Formula & Space group & System & observed & Method & Calculated electronic band gap [eV] \\
\hline
ZrIr2Pt & Cmmm & - & - & HSE06 & 0.00 \\
Ba$_{2}$H$_{3}$Br & P$\bar{3}$m1, No. 164 & - & - & HSE06 & 3.09 \\
Mg$_{2}$ZnAs$_{2}$ & P3m1, No. 156 & -0.75% biaxial strain in the (0001) plane & - & HSE06 & 1.20 \\
wurtzite BAs & P63mc & -0.5% biaxial strain in the (10-10) plane & unstrained BAs (zincblende, F-43m): band gap 1.82 eV & GLLB-SC & 1.52 \\
Cs$_{2}$KPdCl$_{5}$F & Cm, No. 8 & - & - & r²SCAN+SOC & 0.00 \\
BaAl$_{2}$Se$_{4}$ & Cccm, No. 66 & - & - & HSE06 & 4.05 \\
ordered Ga$_{0.5}$Al$_{0.5}$As$_{0.75}$Sb$_{0.25}$ & C2, No. 5 & -3% biaxial strain in the (001) plane & - & HISS & 1.69 \\
CdI2-type NiO$_{2}$ & - & - & - & HSE06+D3 & 2.66 \\
ordered Sc$_{2}$Se$_{1.75}$S$_{1.25}$ & C2, No. 5 & - & - & r²SCAN0 & 2.34 \\
Ca4BiS2Br & I4/mmm & - & - & HSE06 & 1.89 \\
K2MoO2S2 & C2/c & - & - & PBEsol & 1.98 \\
RhZnSn & F$\bar{4}$3m, No. 216 & on the lattice of AgZnSn & - & PBEsol & 0.00 \\
NaLiTeO$_{4}$ & I$\bar{4}$, No. 82 & +0.8% uniaxial strain along [110] & - & PBEsol & 2.81 \\
HgBe$_{3}$S$_{2}$Te$_{2}$ & P3m1, No. 156 & - & - & HSE06 & 0.00 \\
BaAgSeF & P4/nmm, No. 129 & +3% uniaxial strain along [100] & - & PBEsol & 1.19 \\
ordered Sc$_{0.2}$In$_{0.6}$Al$_{0.2}$N & R3m, No. 160 & - & - & r2SCAN & 0.83 \\